Simulation summary

[r²SCAN] hexagonal Lu6MnBi2 (P-62m): largest atomic moment = 3.40 μB, magnetisation = 0.03 T, size of the spin polarisation at Fermi level = 40 %, lead of parallel spins over the best other order = 13 meV per magnetic atom
[r2SCAN+rVV10] trigonal GdBrCl (P-3m1): largest atomic moment = 7.30 μB, magnetisation = 1.12 T, lead of parallel spins over the best other order = 0.0 meV per magnetic atom
[r2SCAN+rVV10] monoclinic K2Tl3Mo2I11 (C2/m): largest atomic moment = 2.15 μB, magnetisation = 0.00 T, lead of parallel spins over the best other order = -240 meV per magnetic atom
[r²SCAN] CaLa2Cu2O6 (I4mm): largest atomic moment = 0.52 μB, magnetisation = 0.00 T, lead of parallel spins over the best other order = -71 meV per magnetic atom